formula & symmetry & case & theory & remark & mean size of an atom's magnetic moment [μB] & largest size of an atom's magnetic moment [μB] \\
\hline
CoSi & P2₁3 & N atoms dispersed at random in the lattice interstices, defect-to-lattice-site ratio 12.0:100, initial spin moments aligned parallel & r2SCAN on PBEsol geometries & some moments ended antiparallel, which may not be the lowest order; not fully relaxed; this functional tends to overestimate metals' moments & 0.11 & 1.05 \\
Cu & Fm3̄m & cobalt atoms randomly occupying copper lattice sites, defect-to-lattice-site ratio 2.9:100, initial spin moments aligned parallel & LDA on PBEsol geometries & a cell was relaxed with other moments than it ended with & 0.03 & 1.26 \\
AlNi & Pm3̄m & tantalum atoms randomly occupying aluminum lattice sites, 24% of Al sites or 11.8 defects per 100 total sites, initial magnetic moments parallel & DFT (PBEsol) & - & 0.00 & 0.02 \\
CoAl & Pm-3m & randomly placed interstitial O atoms, 2.8 per 100 lattice sites, begun with parallel moments & r2SCAN on PBEsol geometries & some moments ended antiparallel, which may not be the lowest order; the interstitials may not be on their most stable site; this functional tends to overestimate metals' moments & 0.17 & 0.88 \\
amorphous Co₂₀Si₈₀ (a-Co₂₀Si₈₀) & - & melt-quench structure, spins initialised parallel & r2SCAN on PBEsol geometries & not fully relaxed; this functional tends to overestimate metals' moments; a learned potential made the glass & 0.00 & 0.37 \\